First-principles data

When MgRuSn (No. 47) is calculated with HSE, the isotropic aggregate V$_S$ is 2.915 km/s and the Θ$_D$ (elastic) is 354.7 K.